Co2FeNiS6 [R3, no. 146] by SevenNet-l3i5 (machine-learned potential) => average volume per atom 14 Å3/atom
Mg3La4Ag [P4/mmm] by PET-MAD-S 1.6 (machine-learned potential) => bulk modulus 35 GPa
GaNbF8 [Amm2, no. 38], at the lattice parameters of InNbF8 by G0W0+BSE => lowest direct exciton binding energy 1.559 eV, optical gap (lowest bright exciton) 6.278 eV, strong-absorption onset (α = 10 μm⁻¹) 6.217 eV, spectral reflectance at 589 nm 5.058 %, refractive index at 589 nm 1.580
trigonal barium disilicide, uniaxially strained by -1.6% along [11-20] by vdW-DF3-opt1 => density of states within about 0.2 eV of the Fermi energy 0.321 states/eV per atom, Fermi velocity averaged over the Fermi surface 5.645 10⁵ m/s
CoPd2 [C2/m, no. 12], ferromagnetic by PBEsol => formation energy from the elements 0.0 eV atom⁻¹
Al5InNP3As2 [Pm, no. 6] by HSE06 => calculated minimum direct band gap 0.628 eV, direction-averaged hole mass mh (harmonic mean) 0.305 m_0
K2NiCoH6 [P-3m1] by r2SCAN => density of states within about 0.2 eV of the Fermi energy 0.259 states/eV per atom, electron spin polarization in an energy window around EF -100 %, polycrystalline shear modulus in the Voigt-Reuss-Hill approximation 18.62 GPa, Hill Young's modulus EH 47.24 GPa, elastic stiffness coefficient c11 49.99 GPa, elastic stiffness coefficient c12 17.54 GPa
MnPd6In [P4/mmm, no. 123] by MS-B86bl => density of states within about 0.2 eV of the Fermi energy 0.834 states/eV per atom, electron spin polarization in an energy window around EF -8.05 %, maximum site-projected spin moment 4.028 Bohr magnetons
KNbS3 [Amm2] by r2SCAN (remark: doubtful: it relaxed to a cell whose proportions differ from the given one's by over 8%) => calculated minimum direct band gap 1.409 eV
Cs3AuGe4 [Pmmn, no. 59], (001) in-plane biaxial strain of +2.4%, no out-of-plane cell relaxation by HSE06@PBE => calculated bandgap 1.3 eV
MnAt2 [C2/m, no. 12] by PBEsol+SOC => maximum site-projected spin moment 4.271 Bohr magnetons, maximum on-site orbital magnetic moment (absolute value) 0.077 Bohr magnetons
SrSbS4 [P-1] by evGW0@r2SCAN => calculated bandgap 2.0 eV
C4H4TlI3N2 [P-1] by HSEsol => calculated minimum direct band gap 2.849 eV, direction-averaged hole mass mh (harmonic mean) 2.563 m_0
Ta8Co [I4/mmm, no. 139], (001) in-plane biaxial strain of -3%, no out-of-plane cell relaxation by r2SCAN (remark: doubtful) => strain-induced change in total energy 48.31 meV/atom
VMo5ZrN7 [R3m, no. 160] by PBEsol => magnetic moment 0.0 μ_B/atom
Cd2Hg2STe3 [R3m, no. 160] by r2SCAN => formation energy from the elements -0.4 eV atom⁻¹
Zr2WAl [P4/mmm] by PBEsol => bulk modulus 137 GPa
Ca3Cu4In2 [C2/m, no. 12] by r2SCAN => density of states within about 0.2 eV of the Fermi energy 0.554 states/eV per atom
Ba2Ga2O5 [Ima2, no. 46], at the lattice parameters of Ba2In2O5 by r2SCAN (remark: doubtful) => direction-averaged hole mass mh (harmonic mean) 2.332 m_0
Th4N2Bi2SO [C222, no. 21], (100) in-plane biaxial strain of +1.5%, no out-of-plane cell relaxation by HSE06 => calculated minimum direct band gap 0.621 eV, strain-induced change in total energy 6.094 meV/atom, average in-plane stress (tensile positive) 2.815 GPa
PbHg3S4 [P-43m, no. 215] by HSE06 => density ρ 6.902 g/cm³, mean nearest-neighbour (NN) spacing 2.611 angstrom, a 6.087 angstrom, average distance from the Pb site to its 4 nearest neighbors 2.811 angstrom
IrCo2CuGa4 [R-3m, no. 166] by r2SCAN => density ρ 10.80 g/cm³, mean nearest-neighbour (NN) spacing 2.508 angstrom, a 4.140 angstrom, length of lattice vector c 20.27 angstrom, average distance from the Cu site to its 8 nearest neighbors 2.514 angstrom
LiNbCoAl [F-43m, no. 216], uniaxial [110] strain of -2.4%, laterally clamped by WC => calculated minimum direct band gap 0.814 eV
Cu2MnGa [Fm-3m], spins up-up-down-down by r2SCAN => maximum site-projected spin moment 3.826 Bohr magnetons